compound	space group	functional	result
monoclinic Bi$_{3}$InMo$_{2}$O$_{12}$	#15	r2SCAN meta-GGA	electron DOS effective mass 5.1 m_0; conduction band effective density of states N$_{c}$ at room temperature 2.9e+20 cm^-3; energy separation between the two lowest conduction bands 0.00 eV; m$_{h}$* 3.4 m_0; valence-band density-of-states effective mass 5.4 m_0; effective DOS N$_{v}$ (T = 300 K) 3.1e+20 cm^-3
monoclinic KAg$_{4}$F$_{7}$	#8	r2SCAN meta-GGA	electron DOS effective mass 11 m_0; conduction band effective density of states N$_{c}$ at room temperature 9.7e+20 cm^-3; energy difference from the first conduction band to the next with the same spin 0.00 eV; m$_{h}$* 7.2 m_0; valence-band density-of-states effective mass 5.7 m_0; effective DOS N$_{v}$ (T = 300 K) 3.5e+20 cm^-3
monoclinic SrCl$_{2}$F$_{2}$	#12	r2SCAN meta-GGA	electron DOS effective mass 3.6 m_0; conduction band effective density of states N$_{c}$ at room temperature 1.7e+20 cm^-3; energy separation between the two lowest conduction bands 3.26 eV; m$_{h}$* 4.2 m_0; valence-band density-of-states effective mass 11 m_0; effective DOS N$_{v}$ (T = 300 K) 9e+20 cm^-3
Rb3AcNb2O8	P-3m1	r2SCAN meta-GGA	electron DOS effective mass 0.53 m_0; conduction band effective density of states N$_{c}$ at room temperature 9.7e+18 cm^-3; energy separation between the two lowest conduction bands 0.19 eV; m$_{h}$* 7.5 m_0; valence-band density-of-states effective mass 13 m_0; effective DOS N$_{v}$ (T = 300 K) 1.1e+21 cm^-3
triclinic V$_{3}$O$_{2}$F$_{6}$	#2	r²SCAN+U	electron DOS effective mass 4.7 m_0; conduction band effective density of states N$_{c}$ at room temperature 2.6e+20 cm^-3; energy difference from the first conduction band to the next with the same spin 0.02 eV; ΔE from CBM to opposite-spin CBM 1.07 eV; m$_{h}$* 8.0 m_0; valence-band density-of-states effective mass 7.7 m_0
tetragonal Al$_{2}$GeTe	#122	r²SCAN+rVV10	electron DOS effective mass 0.78 m_0; conduction band effective density of states N$_{c}$ at room temperature 1.7e+19 cm^-3; energy separation between the two lowest conduction bands 0.00 eV; m$_{h}$* 0.40 m_0; valence-band density-of-states effective mass 1.4 m_0; effective DOS N$_{v}$ (T = 300 K) 4.2e+19 cm^-3
orthorhombic Na$_{2}$BeSe$_{2}$	#72	r2SCAN meta-GGA	electron DOS effective mass 0.25 m_0; conduction band effective density of states N$_{c}$ at room temperature 3.2e+18 cm^-3; energy separation between the two lowest conduction bands 0.41 eV; m$_{h}$* 2.3 m_0; valence-band density-of-states effective mass 5.1 m_0; effective DOS N$_{v}$ (T = 300 K) 2.9e+20 cm^-3
rhombohedral Sr$_{2}$AgP	#166	r²SCAN+rVV10	electron DOS effective mass 0.68 m_0; conduction band effective density of states N$_{c}$ at room temperature 1.4e+19 cm^-3; energy separation between the two lowest conduction bands 1.14 eV; m$_{h}$* 5.2 m_0; valence-band density-of-states effective mass 15 m_0; effective DOS N$_{v}$ (T = 300 K) 1.4e+21 cm^-3